Computed values

Crystal  Space group  System  Method  Remark  Result
wurtzite AlN  P63mc  Ca on Al's site next to Ca on Al's site, charge -1, spin 1/2, about Cs symmetry, nucleus: N with 4 Al at 1.87 to 1.91 Å, 2.83 Å from the atom with the most spin, mean of 2 alike  r2SCAN on HSE06 geometries  -  ¹⁴N nuclear quadrupole coupling constant 0.18 MHz; local spin population from Voronoi analysis 0.049 electrons
beta-silicon nitride  P6_3/m, No. 176  Si-C pair (Si_N–C_N), charge +1, spin 1/2, on the N site with 3 Si at a mean 1.73 Å and the N site with 3 Si at a mean 1.73 Å, about C1 symmetry, nucleus: N with 3 Si at 1.70 to 1.76 Å, 2.81 Å from the atom with the most spin  r2SCAN on HSE06 geometries  this charge is never the stable one  ¹⁴N nuclear quadrupole coupling constant -1.61 MHz; local spin population from Voronoi analysis 0.103 electrons
wurtzite gallium(III) nitride  -  substitutional Sr impurity at the Ga site (Sr_Ga), charge 0, spin 1/2, about Cs symmetry, nucleus: N with 3 Ga at 1.96 to 1.98 Å and 1 Sr at 2.32 Å, with the most spin  r2SCAN on HSE06 geometries  -  ¹⁴N nuclear quadrupole coupling constant 3.02 MHz; local spin population from Voronoi analysis 0.701 electrons
HZO  Pc, No. 7  Si-N pair (Si_Hf–N_O), polar orthorhombic phase, Hf and Zr in alternate (001) planes, charge +2, spin 1/2, on the O site with 2 Hf and 2 Zr at a mean 2.19 Å, about C1 symmetry, nucleus: N with 1 O at 1.36 Å, 1 Si at 1.81 Å and 1 Zr at 2.39 Å, part of the defect and with the most spin  PBEsol on HSE06 geometries  the sign means little, as η is near 1  ¹⁴N nuclear quadrupole coupling constant 4.82 MHz
BN  F-43m  B on N's site, charge +3, spin 1/2, about C1 symmetry, nucleus: N with 4 B at 1.48 to 1.58 Å, 2.69 Å from the atom with the most spin  r2SCAN on HSE06 geometries  this charge is never the stable one  ¹⁴N nuclear quadrupole coupling constant 0.29 MHz; local spin population from Voronoi analysis 0.032 electrons
diamond-cubic Ge  Fd-3m  C on Ge's site next to N on Ge's site, at the measured lattice, charge -2, spin 1/2, about C1 symmetry, nucleus: N with 1 C at 1.24 Å and 1 Ge at 1.86 Å, part of the defect, 4.2 Å from the atom with the most spin  PBEsol on HSE06 geometries  probably depends on the cell's size; the sign means little, as η is near 1  ¹⁴N nuclear quadrupole coupling constant -2.93 MHz
corundum (aluminium oxide)  -  N-Hf pair (N_O–Hf_Al), charge +1, spin 1/2, about C1 symmetry, nucleus: N with 3 Al at 1.91 to 2.06 Å and 1 Hf at 2.16 Å, part of the defect and with the most spin  r2SCAN on HSE06 geometries  -  ¹⁴N nuclear quadrupole coupling constant 5.82 MHz; local spin population from Voronoi analysis 0.794 electrons
disilicon dinitride oxide  Cmc2_1, No. 36  N-B pair (N_O–B_Si), charge 0, spin 1, about C1 symmetry, nucleus: N with 1 B at 1.56 Å and 2 Si at 1.73 Å, 2.45 Å from the atom with the most spin  r2SCAN on HSE06 geometries  -  ¹⁴N nuclear quadrupole coupling constant -1.75 MHz; local spin population from Voronoi analysis 0.139 electrons